Compound  Symmetry  Case  Functional  Remark  Result
elementary step HCOOH* → HCO* + OH* over Mo(110) in the presence of 7.1 preadsorbed CO species per nm²  -  A = 1.12 nm²  harmonic transition-state theory on rev-vdW-DF2  this method missed its lab check on clean surfaces' barriers; the layer rearranges into a higher form than its reference, and a lower one may exist  common logarithm of the rate constant of the back reaction in s⁻¹ per site, at 300 °C and unit coverages -2.0
amorphous Ga-Zn oxide (Ga:Zn = 1:5)  -  Zn atom (bonded to 4 O; 2.27 Å from the defect) at an O vacancy (charge +2; the missing O was bonded to 5 Zn; nearest metals Zn at 2.3 Å, Zn at 2.3 Å, Zn at 2.4 Å, Zn at 2.6 Å and Zn at 2.7 Å)  r2SCAN  such values missed their lab check; a learned potential made the glass; includes a lasting rearrangement of the glass; the sign means little, as η is near 1  QCC C_Q for Zn-67 13.7 MHz; quadrupolar asymmetry parameter η_Q 0.96
aqueous oxidation of the Si-H bond of SiH(CH3)2-H (a cluster model of hydrogen-rich SiC or SiCO) by H2O2  -  1 M etchant, 3 extra explicit solvent waters, competing path to the lowest found, oxidation in multiple steps  ωB97M-V/SMD//B3LYP-D4  this method missed its lab check  effective activation Gibbs energy at 25 °C (maximum rise above the lowest preceding minimum, reactants included) 158.5 kJ/mol
wurtzite BeO  -  complex of substitutional fluorine on the oxygen site and substitutional boron on the beryllium site, ground-state structure at each charge state q  HSE06  not checked against measurements  (0/1-) defect level above the top of the valence band 7.71 eV; pressure coefficient of the energy separation from the VBM up to the (0/-1) level 34 meV/GPa; shift per unit pressure of the (0/-1) trap depth measured from the conduction band edge, E_C − E_T 16 meV/GPa
bulk Ni  Fm-3m  etch reaction Ni(s) + CO(g) → Ni(CO)(g)  r²SCAN+rVV10  not checked against measurements  overall energy of reaction per atom etched 2.71 eV
Rh  No. 225  [001] step on the (110) surface, vicinal (650), 14.7 Å terraces, step height 1 ML, no reconstruction, avg. over Rh sites with CN = 11 for r_cut = 3.20 Å  PBEsol  -  atomic shift from the bulk-truncated position perpendicular to the vicinal plane (positive toward the vacuum) 0.03 Å; mean bond strain with respect to the bulk crystal -0.6 %; occupied d-band center relative to the Fermi level -3.02 eV
In-Sb bond oxidation in an aqueous medium with Br2 as the oxidizing agent (InSb represented by an In(OH)2(H2O)-SbH2 cluster)  -  explicit solvation by 3 extra waters, 1 molar etchant, oxidation in more than one elementary step  LC-ωPBE-D3(BJ)/SMD//B3LYP-D4  this method missed its lab check; no saddle was found, so a constrained structure stands in for it; in ωB97M-V/SMD it lies below a neighboring minimum, so is no barrier from that side; includes the metal's uptake of water; the metal may hold too few waters  ΔG(separated reactants → transition state 2) for forming the Sb–O bond at 25 °C -203.8 kJ/mol
solid Cr(C8H10O2)(CO)3 (C8H10O2 has SMILES COc1cccc(OC)c1)  -  molecular crystal, space group Pnma, 8 formula units per primitive cell  r²SCAN+rVV10//rev-vdW-DF2  the same calculation in rev-vdW-DF2 missed its lab check on differences between like compounds; melting and decomposition are ignored; the volume may be wrong, to judge by measurements  log₁₀(P_sat/Pa) at 25 °C -5.6; log₁₀(P_sat/Pa) at 100 °C -1.1; log₁₀(P_sat/Pa) at 150 °C 1.0; log₁₀(P_sat/Pa) at 200 °C 2.7; equilibrium sublimation temperature at p = 1 Torr 455 K
the reaction Ir(EtCp)(chd)* + O* → Ir(chd)* + cyclo[C(CH2CH3)(O)CHCHCHCH]* on Ir(100)  -  chd: 1,3-cyclohexadiene  harmonic transition-state theory on RPBE//rev-vdW-DF2  DFT didn't follow the whole path  common logarithm of the rate constant of the back reaction in s⁻¹ per site, at 300 °C and unit coverages -15.7
single W atom on S-deficient freestanding monolayer 1H-TaS2, one S atom removed from the top surface  -  -  rev-vdW-DF2  not checked against measurements  barrier to cross the sheet from its most stable binding site 1.99 eV
SiO2/Al0.25Ga0.75N structure with polar interfaces  -  N atom (bonded to 1 Al at 1.81 Å and 3 Ga at 1.92 to 2.02 Å; 2.0 Å from the defect's centre; 1.5 Å into the Al0.25Ga0.75N from the interface at the metal face (0001) of Al0.25Ga0.75N) at a Ga dangling bond (backed by three N) (charge 0; spin moment 1 μB; 0.5 Å into the Al0.25Ga0.75N from the interface at the metal face (0001) of Al0.25Ga0.75N) in a stack  PBEsol ΔSCF on HSE06 geometries  atoms' shifts narrowly missed their lab check; one small model of the interface; the mean of any spin-split line  N 1s binding energy shift referenced to the average in the interior of defect-free Al0.25Ga0.75N -0.31 eV
HfZrO4  No. 7  substitutional scandium on the hafnium site, polar orthorhombic phase, Hf and Zr in alternate (001) planes, charge +1, spin 1, about C1 symmetry, nucleus: O with 2 Zr at 2.03 to 2.26 Å and 1 Hf at 2.12 Å, 2.57 Å from the atom with the most spin  r²SCAN on HSE06 geometries  a lower, rearranged state exists  ¹⁷O quadrupole coupling constant 2.01 MHz; spin-up minus spin-down electron count in the atom's Voronoi cell 0.118 electrons
MgAl2O4 spinel  -  substitutional yttrium on the magnesium site  HSE06  -  distance between Y and its nearest neighbor O in the +1 charge state 2.06 Å; yttrium displacement from the lattice site in the +1 charge state 0.01 Å
cubic BAs  -  interstitial tantalum atom, net charge +1 e  PBEsol (partly with r²SCAN force constants) + T-matrix  not checked against measurements; from a small supercell, whose images affect the defect strongly  lowest phonon scattering resonance frequency (sharp or broad) from phase-shift analysis 2.8 THz
Y diffusion along the [1-210] symmetric tilt boundary with a (10-11) boundary plane in hcp Ru  -  -  PBEsol  the same calculation in r2SCAN missed its lab check  segregation energy relative to the most stable site in bulk Ru (negative = favourable) -0.79 eV
ZrN  No. 225  interstitial boron atom, B on the N site with the host atom pushed off it, p(B2H6) = p(H2) = 1 bar, assuming no compound formation  r2SCAN  not checked against measurements  common logarithm of the equilibrium B-to-host atom ratio in solid solution at 100 °C -41.1; common logarithm of the equilibrium B-to-host atom ratio in solid solution at 400 °C -20.3; common logarithm of the equilibrium B-to-host atom ratio in solid solution at 800 °C -10.5